DFT results

F on O's site in amorphous In-Ga-Zn oxide (In:Ga:Zn = 3:1:1), at an O site originally bonded to Ga at 2.00 Å, In at 2.19 Å, In at 2.32 Å, In at 2.34 Å; DD-PBE0 (remark: a learned potential made the glass; not checked against measurements; one site in one model); Fermi level, counted upwards from the conduction band minimum, at which the ion takes two electrons and parts into a neutral O vacancy and a distant ion (charge +1): 1.10 eV
gas-phase reaction SiH2I2 + HBr → SiHBrI2 + H2; r2SCAN-D4//ωB97X-D3(BJ) (remark: the same calculation in ωB97M-V missed its lab check on activation energies); 298 K activation enthalpy for the singlet channel measured from the separated-reactant asymptote: 130.5 kJ mol⁻¹